crystal, system, theory, remark, result
"monoclinic HfO2 (-111) twin boundary, Al on Hf site", "substituting on the most open Hf site, charge -1, one solute atom per 1.32 nm²", r2SCAN meta-GGA, not checked against measurements; no finite-size charge correction; the two grains differ in potential, energy of the segregated solute minus that of the solute on a substitutional site in bulk HfO2 -0.55 eV
amorphous SiO2 with 4.1 OH per nm², "band of the O-H stretch of hydrogen-bonded OH bonded to Si (one mode per cell) at the reacting site after the step O-H* + O-HfI3* → (O)2HfI2* + HI (earlier: HfI4 binds at O-H and loses I as HI), 1.5 nm² cell", DFT (PBEsol), "such values missed their lab check in r2SCAN+rVV10; one small patch, and a learned potential made the glass; the product may have lower forms", band position (harmonic approximation) 3346 cm-1